Computed values

r2SCAN predicts that the NiCo5Fe6(010) surface in Cmmm (thickness t = 5.9 Å) has an E_vac − EF of 4.9 eV.

PBE gives the B82-AlZr2(11-20) surface in P63/mmc (thickness t = 9.7 Å) an E_vac − EF of 3.7 eV.

PBE predicts that C in Fd-3m has a cell length a of 3.573 Å, a density ρ of 3.497 g/cc, an average nearest-neighbour interatomic distance of 1.547 Å and an average distance from C to its 4 nearest neighbors of 1.547 Å. When it is measured, a = 3.567 Å (diamond, 300 K) and the density is 3.51 g/cm³ (diamond, type IIa).

PBE gives a neutral silicon-site vacancy (8-fold site) in NiPdSi2 in P21/m (32-atom supercell) an average nearest-neighbor outward relaxation at the defect site of -0.004 Å and a largest host-atom relaxation distance of 0.156 Å.